Simulation summary

- polar orthorhombic (Pca21) HfO2 with Sc on 12.5% of the cation sites and compensating vacancies on 3.12% of the O sites, (001) layer under equibiaxial strain of +2%, one Hf28Sc4O62 special quasi-random cell, domain-wall-free switching through Pbcm with oxygen displaced across the cation layers: r2SCAN+rVV10 (remark: this method missed its lab check; includes an atom's hop to another site; real films switch at far lower fields) forward intrinsic coercive field (maximum-slope estimate from the switching path) 16.3 MV/cm, E_c,int from the path's maximum slope, backward direction 17.1 MV/cm
- cubic tungsten mononitride (WN) (Pm-3m), helium trapped by the nitrogen vacancy, nearest neighbors of He: 5 N: DFT (r2SCAN) (remark: not checked against measurements; a site further from the vacancy may bind it more) vacancy trapping energy of interstitial helium neglecting zero-point energy (positive when trapping is favorable) 0.05 eV, interstitial He–vacancy binding energy including zero-point energy (positive = attractive) 0.06 eV